{"formula": "MeCHO adsorbed on amorphous Al2O3 with 7.2 OH per nm²", "case": "coverage 0.90 per nm², reacted: 1 of its C on 1 O, its O on 2 Al, H2O came loose from the slab, and in the surface 2 Al-O and 1 O-H bonds opened and 1 O-H bond formed", "xc": "r2SCAN+rVV10", "remark": "not checked against measurements; one small patch, and a learned potential made the glass; the surface is metastable, as it has a lower form; other products may be lower", "adsorption energy with surface reaction, referenced to the gas-phase molecule (exothermic negative) [eV]": -1.14}
{"formula": "reaction 3 Ir(acac)3(g) + 10 SiH2I2(g) → Ir3Si5(s) + 5 SiI4(g) + 9/2 CH3CHCH2(g) + 9 CH2CO(g) + 9/2 C2H4(g) + 9/2 CO2(g) + 10 H2(g)", "case": "acac: acetylacetonate", "xc": "ωB97M-V with measured sublimation enthalpies and rev-vdW-DF2's formation energy of the solid", "remark": "this method missed its lab check", "ΔH_r at 298 K [eV]": 8.29}
{"formula": "amorphous InGaZnO4", "case": "O atom (neighbours Zn at 2.02 Å (which has 4 O), In at 2.11 Å (5 O), In at 2.12 Å (5 O), In at 2.27 Å (5 O); 2.54 Å from the defect) at an O vacancy (charge +2; the missing O was bonded to 3 In; nearest metals In at 2.1 Å, In at 2.2 Å, In at 2.2 Å, Zn at 3.0 Å and In at 3.2 Å), 1 eV broadening, energy scale calibrated to ZnO's measured peak", "xc": "r2SCAN with half a core hole", "remark": "not checked against measurements; a learned potential made the glass", "O K-edge absorption cross section at the 1st of 3 peaks [Mb]": 0.92, "O K-edge absorption cross section at the 2nd of 3 peaks [Mb]": 1.21, "σ_abs at the 3rd of 3 O K-edge peaks [Mb]": 0.62}
{"formula": "substitutional C at the Co site 3.8 Å below the Si-terminated CoSi2(111) surface", "xc": "rev-vdW-DF2", "remark": "this method missed its lab check on pure metals; the thin clean slab is slightly more stable with its upper planes slid", "substitutional defect formation energy E_f (μ_C from gas-phase CH4 minus 2 H2, μ_Co from the ferromagnetic elemental solid) [eV]": 4.20}
{"formula": "gas-phase silyl group transfer between RhCl(PF3)2 and SiH2Cl2 producing Rh(SiHCl2)(PF3)2 and HCl", "xc": "ωB97M-V//ωB97X-D3(BJ)", "Eckart tunnelling factor κ at 100 °C for the highest TS": 1, "Eckart tunnelling factor κ at 200 °C for the highest TS": 1, "Eckart tunnelling factor κ at 300 °C for the highest TS": 1, "Eckart tunnelling factor κ at 400 °C for the highest TS": 1}
{"formula": "aqueous hydrolysis of the Si-N bond of Si(NH2)2F-NHSiH3 (Si3N4 cluster model) assisted by F⁻", "case": "associative pathway, 3 additional explicit waters, etchant concentration 1 mol/L", "xc": "PBE0-D3(BJ)/SMD//B3LYP-D4", "remark": "this method missed its lab check; probably overstates the barrier, as another protonated group would leave first; ωB97M-V's Si-N barriers are far below those from measured etch rates", "free energy of activation ΔG_act (25 °C, max. rise from reactants or any prior minimum) [kJ/mol]": 63.6, "per-bond log10 TST rate (rate in s⁻¹) for 1 M etchant at T = 25 °C": 1.7}
{"formula": "diamond cubic Si", "sg": "Fd-3m", "case": "Se on Si's site, charge +2, no free-carrier scattering, 1e20 defects/cm³", "xc": "PBEsol (partly with r2SCAN force constants) + T-matrix and Boltzmann transport", "remark": "the same calculation in r2SCAN missed its lab check on dopants that give free carriers; from a small supercell, whose images affect the defect strongly", "thermal conductivity (lattice part, 200 K) [W/mK]": 114, "thermal conductivity (lattice part, 400 K) [W/mK]": 57.2, "thermal conductivity (lattice part, 600 K) [W/mK]": 38.9}
{"formula": "amorphous WO3 with 4.1 OH/nm² (model of the native oxide on W)", "case": "reaction Ru(tmm)(CO)3 → Ru(tmm)(CO)2* + CO (Ru(tmm)(CO)3 = tricarbonyl(trimethylenemethane)ruthenium), 1.46 nm² supercell, gas pressure 10 Pa", "xc": "transition-state theory on optB88-vdW//r2SCAN+rVV10", "remark": "r2SCAN+rVV10 missed its lab check on sticking probabilities; one patch of a glass that a learned potential made; with estimated vibrations", "log10 of the net turnover frequency in s⁻¹ at 150 °C, neglecting competing reactions": -9.9, "log10 of the net turnover frequency in s⁻¹ at 250 °C, neglecting competing reactions": -8.1, "log10 of the net turnover frequency in s⁻¹ at 350 °C, neglecting competing reactions": -6.9, "log10 of the net turnover frequency in s⁻¹ at 450 °C, neglecting competing reactions": -6.0}
{"formula": "regular Hf-O bond near the interface of HfO2/nitrided SiO2 on Si(001)", "case": "1.1 Å into the amorphous SiO2 from interface 2, the first interface of SiO2 with HfO2, total charge 0, reaction: Hf-O + H2 → Hf-H + H-O", "xc": "HISS + transition-state theory with a kT/h prefactor", "remark": "one path at one site in one model; the bonds that change differ from those named; an end point may not be fully relaxed; not checked against measurements", "common logarithm of the forward rate coefficient in s⁻¹, with zero-point correction, at 125 °C": -19.9, "common logarithm of the forward rate coefficient in s⁻¹, with zero-point correction, at 400 °C": -6.3, "log10 of the backward rate constant in s⁻¹, including ZPE correction, at 125 °C": 2.7, "log10 of the backward rate constant in s⁻¹, including ZPE correction, at 400 °C": 7.1}
{"formula": "otherwise H-covered Si(001)-2×1, with its top three layers of Ge", "case": "reaction Cl* + H* → HCl(g) (recombinative desorption) at the two atoms of one dimer (Ge-Cl and Ge-H), 2.36 nm² cell", "xc": "HSE06-D3(BJ)//r2SCAN+rVV10", "remark": "r2SCAN+rVV10 missed its lab check on barriers", "E_act [eV]": 1.81, "reverse activation barrier measured from the adsorbed final state [eV]": 0.07, "overall barrier height, largest energy difference between any state and a later, higher one, counting desorption [eV]": 2.08}
{"formula": "amorphous Si3N4 with areal densities of 4.3 × 10¹⁴ NH2/cm² and 4.3 × 10¹⁴ NH/cm²", "case": "C atom (bonded to H and 2 C; one of 4 alike) of intact adsorbed MgCp2, coverage 0.86 × 10¹⁴ cm⁻²", "xc": "r2SCAN ΔSCF on r2SCAN+rVV10 geometries", "remark": "not checked against measurements; one small patch, and a learned potential made the glass; the surface is metastable, as it has a lower form; partly dissociated, with a bond stretched by over 18%", "ΔE_B(C 1s) relative to C bound to H, 2 C and Mg in the free Mg(C5H5)2 molecule [eV]": -2.74, "initial-state part of the C 1s shift (relative to C bonded to H, 2 C and Mg in gaseous MgCp2) [eV]": -1.62, "final-state (screening) part of the C 1s shift (relative to C bonded to H, 2 C and Mg in gaseous MgCp2) [eV]": -1.12}
{"formula": "Re-Al compound Re2Al", "sg": "I4/mmm, No. 139", "case": "aluminum self-interstitial (Al_i), Al–Re mixed dumbbell at Re-site, minimum-energy form found", "xc": "PBEsol + dilute-defect thermodynamics with r2SCAN vibrations", "remark": "not checked against measurements", "log10 of the equilibrium defect concentration per lattice site at 400 °C in the stoichiometric crystal": -53.9, "log10 c_eq (per lattice site) at 400 °C, Al-rich by 0.2 at.%": -48.9, "log10 c_eq (per lattice site) at 400 °C, Re-rich by 0.2 at.%": -58.8}
{"formula": "gaseous SiF3(OEt)", "case": "name: ethoxytrifluorosilane", "xc": "ωB97M-V without VV10//ωB97X-D3(BJ)", "remark": "not checked against measurements", "mean static electronic polarisability [Å3]": 7.60}
{"formula": "MoBr4* + H* -> MoBr3* + HBr* step on the Si-terminated tetragonal MoSi2(112) slab", "xc": "harmonic transition-state theory on rev-vdW-DF2", "remark": "this method missed its lab check on barriers; only an estimate, as no saddle converged; further bonds break past the saddle", "base-10 logarithm of the per-site forward rate constant in s⁻¹ at 200 °C and unit coverages": -1.0, "base-10 logarithm of the per-site forward rate constant in s⁻¹ at 300 °C and unit coverages": 1.5, "base-10 logarithm of the per-site forward rate constant in s⁻¹ at 400 °C and unit coverages": 3.2, "300 °C reverse rate constant per site at unit coverages, log10(k/s⁻¹)": -1.7}
{"formula": "initially bare monoclinic HfO2(-111), after adsorbing 6.9 HF per nm²", "case": "removal of one surface atom as H2O(g), 1.31 nm² cell", "xc": "RPBE//r2SCAN+rVV10", "remark": "not checked against measurements; a rebuilt layer, which a real surface needn't reach; an upper bound", "removal energy at the easiest site found, with any ligands taken from the surface [eV]": 0.81}
{"formula": "the reaction Al(C2H5)(acac)* → Al(C2H5)* + acac* on Al-terminated RuAl(100)", "case": "acac: acetylacetonate", "xc": "rev-vdW-DF2", "remark": "this method missed its lab check; only an estimate, as no saddle converged", "forward barrier E_a,fwd, referenced to the adsorbed reactant [eV]": 2.30}
{"formula": "reactant complex (RC) of the protolysis RhCl(CO)2(g) + HI(g) → RhI(CO)2(g) + HCl(g)", "case": "multiplicity = 1", "xc": "PW6B95-D3(BJ)//ωB97X-D3(BJ)", "remark": "not checked against measurements", "relative enthalpy at 298 K (vs. separated reactants) [kJ/mol]": -74.6}
{"formula": "a free-standing (101) film of 4 cation layers cut from anatase (I41/amd) TiO2", "case": "at +2% biaxial strain, bare", "xc": "one-shot HSE06 on r2SCAN+rVV10 orbitals and geometries", "remark": "not checked against measurements; the k-mesh can miss a band edge", "two-surface average ionization energy (IE) [eV]": 8.44}
{"formula": "titanium silicide (TiSi)", "sg": "Pnma, No. 62", "case": "free-standing 0.76 nm diameter [100] nanowire, Ti10Si10 per period, 20 atoms in total", "xc": "r²SCAN", "broken-bond fraction of the ideal bulk-truncated structure (bulk bonds ≤ 3.08 Å) [%]": 32, "fraction of undercoordinated atoms in the ideal bulk-cut structure [%]": 80}
{"formula": "diffusion of the Sc vacancy along the coincidence interface of Al3Sc(111) with O-terminated α-quartz SiO2(0001)", "case": "3:4 lattice match, 30° rotation, strains of 1.7% and 1.7% in SiO2", "xc": "r²SCAN", "remark": "this method missed its lab check; an idealized interface; a lower structure may exist", "diffusion barrier along [10-1] [eV]": 2.62, "diffusion barrier along [-12-1] [eV]": 2.62, "lowest activation energy for migration along the boundary minus that in the bulk [eV]": -1.26, "migration barrier in the easiest direction minus the bulk's, plus the segregation energy [eV]": -2.53}
{"formula": "an isolated pair of neutral Ni and Hf atoms", "case": "lowest electronic state found, relative to the separate atoms", "xc": "scalar-relativistic ωB97M-V", "remark": "not checked against measurements; lacks spin-orbit coupling, which matters here", "E_int at R = 1.6 Å [eV]": 4.015, "E_int at R = 1.8 Å [eV]": 0.076, "E_int at R = 2 Å [eV]": -1.209}
{"formula": "aqueous conversion of [Ti(H2O)7]⁴⁺ (capped trigonal prismatic, singlet) to [Ti(H2O)8]⁴⁺ (square antiprismatic, singlet)", "case": "reaction balanced with liquid water", "xc": "ωB97M-V/SMD//B3LYP-D4 with 12 explicit outer waters and a learned potential's vibrations", "remark": "not checked against measurements; unsure by about 10 kJ/mol", "ΔG⦵ at 25 °C [kJ/mol]": 31.0}
{"formula": "Cl_O in an amorphous-HfO2 stack between W(110) electrodes carrying 6.2×10¹⁴ additional O per cm²", "case": "d = 1.6 Å from the electrode's outermost plane, interface 1, 1 Hf + 2 W coordination, 8.8×10¹³ cm^-2", "xc": "LAK", "remark": "one site in one model", "defect-to-electrode electron transfer (Bader charge analysis)": 0.59, "atoms-in-molecules (AIM) net charge on the chlorine atom [e]": -0.75}
{"formula": "La-Pt compound La3Pt2", "sg": "R-3, No. 148", "case": "crystal structure from r2SCAN", "xc": "r2SCAN + SOC", "ρλ along the a axis at constant λ [×10⁻¹⁶ Ω m²]": 37.9, "ρ₀λ product along c (constant mean free path approximation) [×10⁻¹⁶ Ω m²]": 32.7, "ρ_0λ from the directionally averaged conductivity in the constant-mean-free-path approximation [×10⁻¹⁶ Ω m²]": 36.0}
{"formula": "Ir(C2H5)(CO)3(a) → Ir(C2H4)(CO)3(a) + H(a) on the Ir(111) facet", "xc": "harmonic transition-state theory on r2SCAN+rVV10//rev-vdW-DF2", "remark": "the same calculation in rev-vdW-DF2 missed its lab check on barriers; a ligand is bound by another atom than usual; only an estimate, as no saddle converged; further bonds break past the saddle", "decadic logarithm of the forward rate coefficient in s⁻¹ at 200 °C": 9.6, "decadic logarithm of the forward rate coefficient in s⁻¹ at 300 °C": 10.1, "decadic logarithm of the forward rate coefficient in s⁻¹ at 400 °C": 10.5, "300 °C reverse rate constant per site at unit coverages, log10(k/s⁻¹)": 6.4}
{"formula": "a-GaZnO (Ga:Zn = 1:1)", "case": "Ga atom (with a share of the trapped electrons; neighbours O at 1.82, 1.88 and 1.91 Å; nearest metal Zn at 2.57 Å; 1.77 Å from the defect) at an O vacancy (charge 0; the missing O was bonded to 2 Ga and 2 Zn; nearest metals Zn at 1.7 Å, Ga at 1.8 Å, Ga at 1.8 Å, Zn at 2.6 Å and Zn at 3.1 Å)", "xc": "r²SCAN", "remark": "not checked against measurements; a learned potential made the glass; with the core hole its sign may differ", "Ga 1s BE shift (initial state only) vs. mean Ga BE of the defect-free film [eV]": 0.06, "ΔE_B(Ga 1s, initial state) with respect to the same site in the defect-free cell [eV]": 0.04}
{"formula": "Au/Au(111), single adatom", "xc": "RPBE", "remark": "the same calculation in r2SCAN+rVV10 missed its lab check on metal adatoms", "adsorption energy referenced to the isolated gas-phase atom (negative if bound) [eV]": -1.977}
{"formula": "coherently strained Zn on Al(110)", "xc": "rev-vdW-DF2", "remark": "the same calculation in r2SCAN+rVV10 missed its lab check on wetting", "formation energy per atom of monolayer 1 relative to the unstrained bulk metal (negative = wetting) [eV]": -0.10, "differential formation energy per atom of monolayer 2 (reference: unstrained bulk metal) [eV]": 0.07, "formation energy of the first monolayer per unit area, from the bulk metal and the bare substrate [J m⁻²]": -0.13, "adsorption energy per atom of the first monolayer, free-atom reference (positive = exothermic) [eV]": 1.20, "first-monolayer subsurface energy relative to the surface overlayer, per atom (negative if burial is favoured) [eV]": 0.13}
{"formula": "a-SiO2 with an OH site density of 4.1 sites/nm²", "case": "reaction O-H* + HfCp(NMe2)3 → O-Hf(C5H5)(NMe2)2* + HNMe2 (HfCp(NMe2)3 = (cyclopentadienyl)tris(dimethylamido)hafnium) at a full inhibitor layer of acetic acid (bound by AcOH + OH* → C2H3O2* + H2O; 3.4 per nm²), less one molecule per cell,, 1.45 nm² surface unit cell", "xc": "rev-vdW-DF2//r2SCAN+rVV10", "remark": "not checked against measurements; one patch of a glass that a learned potential made; the slab has a lower form", "reaction energy from the separated reactants to the adsorbed products [eV]": -1.36, "overall reaction energy, separated reactants to separated products [eV]": -1.07}
{"formula": "Ta on W's site in free-standing monolayer 2H-WS2", "xc": "HSE", "remark": "such sites, shapes and spins missed their lab check", "total magnetic moment (spin only) in charge state -1 [μB]": 0.0, "distance from Ta to the nearest S atom, charge state q = -1 [Å]": 2.44, "Ta Bader charge, charge state -1 [e]": 1.85}
{"formula": "gas-phase dissociative ionization e⁻ + InMe(Me-amd) → In(Me-amd)⁺ + CH3 + 2 e⁻", "case": "Me-amd: N,N'-dimethylacetamidinato", "xc": "ωB97M-V//ωB97X-D3(BJ)", "remark": "not checked against measurements", "thermochemical threshold E_th(0 K) [eV]": 7.94}
{"formula": "the product complex of the gas-phase ligand exchange NbI5 + Zn(C2H5)2 → Nb(C2H5)I4 + Zn(C2H5)I", "case": "singlet", "xc": "r2SCAN-D4//ωB97X-D3(BJ)", "remark": "not checked against measurements", "relative enthalpy at 298 K (vs. separated reactants) [kJ/mol]": -106.7}